hexagonal AgAuIn₂O₄ in P6̄m2; DFT (r2SCAN); square root of the c-axis mean-square displacement (MSD) of Ag at 298 K 0.078 Å; u_rms of Ag perpendicular to c at 298 K 0.140 Å; square root of the c-axis mean-square displacement (MSD) of Au at 298 K 0.077 Å; u_rms of Au perpendicular to c at 298 K 0.103 Å; square root of the c-axis mean-square displacement (MSD) of In at 298 K 0.097 Å; u_rms of In perpendicular to c at 298 K 0.068 Å
double perovskite Ca₂MgTeO₆, for T = 300 K; DFT (r2SCAN); median mean free path Λ of thermal energy carriers 39 nm; median group velocity of heat-carrying phonons 3.8 km/s; κ-weighted median phonon relaxation time 8.6 ps
monoclinic C₉H₁₅GdO₁₂ in Cc, O 1s photoelectron line, reference: IrO2, in space group 136; DFT (r2SCAN); binding energy relative to the valence band maximum 530.22 eV; ΔBE 0.22 eV; core-level shift in the initial-state approximation -2.73 eV; final-state contribution to the CLS 2.96 eV
rhombohedral SrIn₂P₂ in R3̄m; HSE06 with spin–orbit coupling; conductivity-to-relaxation-time ratio (undoped, a direction, 600 K) 0.00016 ×10¹⁸ per Ω m s; conductivity-to-relaxation-time ratio (undoped, a direction, 900 K) 0.0067 ×10¹⁸ per Ω m s; intrinsic electrical conductivity in the c direction divided by the relaxation time at 600 K 0.00034 ×10¹⁸ per Ω m s; intrinsic electrical conductivity in the c direction divided by the relaxation time at 900 K 0.014 ×10¹⁸ per Ω m s
NiU2O6 in P321; r²SCAN+U (remark: without LO-TO splitting); top zone-centre optical mode 740 1/cm
TlDyS2 in R-3m; r²SCAN and r²SCAN+rVV10; static dielectric constant ε_0 21.9
alpha-CoSO₄; r²SCAN+U; Co root mean square displacement (1D RMSD) at 0 K 0.043 Å; S root mean square displacement (1D RMSD) at 0 K 0.040 Å; O root mean square displacement (1D RMSD) at 0 K 0.058 Å
NaGaGe₂O₆ clinopyroxene, electron transport; HSE06 with spin–orbit coupling; thermopower at 900 K for a doping level of 1e+18 cm⁻³ -499 uV/K; thermopower at 900 K for a doping level of 1e+19 cm⁻³ -304 uV/K; thermopower at 900 K for a doping level of 1e+20 cm⁻³ -129 uV/K
tetragonal Cd₂GeSiAs₄ in I4̄; r²SCAN+rVV10; percentage change in lattice constant a for a volume change of 1% 0.30; percentage lattice strain Δc/c at 1% volume dilatation 0.39
cubic Mg₆Bi₂PN in Fm3̄m; HSE06 with spin–orbit coupling; intrinsic Seebeck coefficient at 300 K with DOS scattering -857 uV/K; intrinsic Seebeck coefficient at 600 K with DOS scattering -294 uV/K; intrinsic Seebeck coefficient at 900 K with DOS scattering -166 uV/K
wurtz-kesterite Ag₂ZnSiS₄, for T = 300 K; DFT (r2SCAN); cubic-to-harmonic force ratio in percent at classical thermal displacements 21; four-phonon scattering as a percentage of all scattering of heat-carrying phonons 25; tunnelling contribution as a percentage of thermal conductivity 22
tetragonal Mg₂Ir₅SiB₂ in P4/mbm; HSE06 with spin–orbit coupling; intrinsic carrier conc. (T = 300 K) 4.3e+21 cm^-3; intrinsic carrier conc. (T = 600 K) 4.3e+21 cm^-3; intrinsic carrier conc. (T = 900 K) 4.4e+21 cm^-3
orthorhombic Sr₂Ga₂O₅ in Pbca, for T = 600 K; DFT (r2SCAN); ω at 50% κ_ph accumulation 41 1/cm; ω at 90% κ_ph accumulation 139 1/cm
monoclinic VAs₂O₇ in P2₁; r²SCAN+U; cell volume per atom 13.8 Å³/atom
orthorhombic Y₂MgS₄ in Cmc2₁; DFT (r2SCAN); ε_inf 5.94; ionic part of the relative permittivity 10.7; refractive index 2.44; linear birefringence 0.076; sub-gap reflectivity R 0.175; high-frequency polarizability α_∞ 22.5 Å³ per formula unit
monoclinic Bi₂O₂(C₄O₄) in C2/m; r²SCAN+rVV10 and r²SCAN; vibrational frequency with the highest IR intensity 1507 1/cm; highest infrared intensity among the vibrational modes 5278 km/mol; total integrated IR intensity 13976 km/mol; ω_LO,max 1626 1/cm
monoclinic Ba₂Mn₂As₂O in C2/m, for T = 600 K; DFT (r2SCAN); κ_L 1.6 W/m·K; lattice contribution to thermal conductivity in the isotopically pure limit 1.6 W/m·K; κ_ph with boundary scattering for 100 nm grains 1.3 W/m·K; lattice thermal diffusivity 0.91 mm²/s; C_V per unit volume 1.76 MJ/(m³ K); specific-heat-weighted anharmonic phonon linewidth in percent of frequency 3.9
orthorhombic ZnGeO₃ in Amm2; DFT (r2SCAN) (remark: signs depend on the cell's orientation); piezoelectric coefficient e15 -0.14 C/m2; piezoelectric coefficient e24 0.07 C/m2; piezoelectric coefficient e31 0.16 C/m2; piezoelectric coefficient e32 0.36 C/m2; piezoelectric coefficient e33 0.31 C/m2
monoclinic Y₂Ti₂O₇ in C2/m, electron transport; HSE06 with spin–orbit coupling (remark: The electrons are so heavy that they may hop rather than move in bands, which the calculation assumes); peak τ-scaled power factor σS²/τ at 300 K 14 ×10¹⁰ W/(m K² s); peak τ-scaled power factor σS²/τ at 600 K 14 ×10¹⁰ W/(m K² s); peak τ-scaled power factor σS²/τ at 900 K 12 ×10¹⁰ W/(m K² s)
B1 ScN; DFT (r2SCAN); phonon cutoff frequency 673 1/cm; maximum longitudinal phonon frequency at the Gamma point 656 1/cm; arithmetic mean of the phonon frequencies 381 1/cm; T_D derived from the average phonon frequency 731 K; maximum phonon gap 0 1/cm; zero-point energy 70.9 meV atom⁻¹ [experimental value: Debye temperature 721 K; ScN (Fm-3m): zone-centre LO phonon 677 cm⁻¹ (film)]
Hf3O3N2 in Cm; DFT (r2SCAN); elastic constant C11 331 GPa; elastic constant C12 155 GPa; elastic constant C13 108 GPa; elastic constant C22 343 GPa; elastic constant C23 129 GPa; elastic constant C33 338 GPa
monoclinic CoSnS in P2₁/c, for T = 300 K; DFT (r2SCAN); frequency at 50% cumulative lattice thermal conductivity for 100 nm grains 75 1/cm; frequency at 90% cumulative lattice thermal conductivity for 100 nm grains 150 1/cm
monoclinic MnAlW₂O₈ in Pc; r²SCAN+U and HSE06; ε_inf 5.21; ionic part of the relative permittivity 13.3; refractive index 2.28; linear birefringence 0.168; sub-gap reflectivity R 0.153; high-frequency polarizability α_∞ 17.9 Å³ per formula unit
orthorhombic CaY₂Te₄ in Imma, for T = 300 K; r²SCAN+rVV10; lattice contribution to the thermal conductivity parallel to a 4.2 W/m·K; phonon thermal conductivity along b 2.9 W/m·K; lattice part of the thermal conductivity along c 3.6 W/m·K
κ-Zr₉Mo₄Fe; DFT (r2SCAN); Zr-projected ⟨ω_ph⟩ 141 1/cm; Mo-projected ⟨ω_ph⟩ 163 1/cm; Fe-projected ⟨ω_ph⟩ 167 1/cm
rhombohedral TlNdSe₂ in R3̄m, for T = 300 K; r²SCAN+rVV10; κ_L along a in a single 100 nm grain 1.4 W/m·K; intragranular κ_lat along the b axis (grain size 100 nm) 1.4 W/m·K; phonon thermal conductivity in the c direction inside one 100 nm grain 0.76 W/m·K
CaNb2O4 in Pbcm; r²SCAN with spin–orbit coupling; intrinsic conductivity per unit relaxation time (σ/τ) at T = 900 K 0.00066 ×10¹⁸ per Ω m s
BiAsO4 in P21/c, at 300 K; DFT (r2SCAN); cubic-to-harmonic force ratio in percent at classical thermal displacements 15; four-phonon scattering as a percentage of all scattering of heat-carrying phonons 14; tunnelling contribution as a percentage of thermal conductivity 30
tetragonal YbBi₂O₄Cl in P4/mmm; DFT (r2SCAN); formation energy per atom -2.10 eV per atom
monoclinic Ni₄B₃ in C2/c; DFT (PBEsol); resistivity temperature coefficient α at 300 K 0.42 % per K; ρ(77 K) 3.5 μΩ·cm; resistivity of a 8 nm nanowire along the most favorable of the three axes at 300 K 45 μΩ·cm; current-weighted MFP at 300 K 5.8 nm; Drude scattering time τ at 300 K 17 fs; electron thermal conductivity k_e at 300 K (WF law) 22 W/m·K
beta-HfNBr, electron transport; HSE06 with spin–orbit coupling; peak τ-scaled power factor σS²/τ at 300 K 13 ×10¹⁰ W/(m K² s); peak τ-scaled power factor σS²/τ at 600 K 25 ×10¹⁰ W/(m K² s); peak τ-scaled power factor σS²/τ at 900 K 38 ×10¹⁰ W/(m K² s)
orthorhombic SnP₂N₄ in Cmm2, for T = 600 K; DFT (r2SCAN); frequency at 50% cumulative lattice thermal conductivity for 100 nm grains 64 1/cm; frequency at 90% cumulative lattice thermal conductivity for 100 nm grains 370 1/cm